Computed values

A neutral H interstitial in Ta6W5Ru [Immm] (24-atom cell, from the pure elements) was studied in PET-OMat-S (machine-learned potential), where its formation energy equals 0.09 eV.